First-principles data

[r2SCAN] rhombohedral ordered Mg0.8Zn0.2Se(11-23) surface [R3m]: surface energy = 0.6 J/m²
[r2SCAN] β-AgVO3 [Cm], (60-1) surface: surface energy = 0.5 J/m²
[r2SCAN] orthorhombic Li3AgSe2(120) surface [Ibam]: surface energy = 0.5 J/m²
[r2SCAN] rhombohedral Zr5Bi(11-20) surface [R32]: surface energy = 1.4 J/m²
[r2SCAN] rhombohedral HgAl2Sb2O7(11-20) surface [R32]: surface energy = 0.4 J/m²
[r2SCAN+rVV10] cubic NaCaP(211) surface [F-43m]: surface energy = 0.9 J/m²
[r2SCAN+rVV10] triclinic TeBr2(11-1) surface [P1] (remark: perhaps lowered by a distortion): surface energy = 0.2 J/m²
[r2SCAN] orthorhombic ZrGe2(001) surface [Cmcm]: surface energy = 1.2 J/m²
[r2SCAN] ZrInSn [I41/amd], (116) surface: surface energy = 0.8 J/m²
[r2SCAN] GaAl2N3 [Cm], (010) surface: surface energy = 2.3 J/m²
[r2SCAN] ZnBe3Te4 [P-43m], (331) surface: surface energy = 0.5 J/m²
[r2SCAN] CaPt2Si [P6222], (11-22) surface: surface energy = 1.4 J/m²
[r2SCAN] γ2-Mn5Al8 [R3m], (01-12) surface: surface energy = 1.6 J/m²
[r2SCAN+rVV10] orthorhombic La2NiGa(111) surface [Amm2], no spin: surface energy = 1.0 J/m²
[r2SCAN] tetragonal Zr4MnCu(310) surface [P4/mcc]: surface energy = 1.9 J/m²
[r2SCAN] ZrNiAl-type HfRuP(11-20) surface: surface energy = 2.1 J/m²
[r2SCAN+rVV10] orthorhombic SiClF3(001) surface [Cmc21]: surface energy = 0.1 J/m²
[r2SCAN] hexagonal Zr5ZnSn3(10-10) surface [P63/mcm]: surface energy = 1.4 J/m²
[r2SCAN+rVV10] monoclinic NaTlS3(001) surface [Cm] (remark: may be polar): surface energy = 0.3 J/m²
[r2SCAN] orthorhombic MgZr2O5(023) surface [Cmcm]: surface energy = 1.1 J/m²
[r2SCAN] CaNi2SiAs [I4mm], (001) surface, no spin: surface energy = 1.3 J/m²
[r2SCAN] hexagonal MnFeGa(11-23) surface [P63/mmc]: surface energy = 1.7 J/m²
[r2SCAN] Ti3V2Si3 [P63/mcm], (10-12) surface: surface energy = 2.4 J/m²
[r2SCAN+rVV10] orthorhombic Rb5TlSe4(101) surface [Pmmn]: surface energy = 0.2 J/m²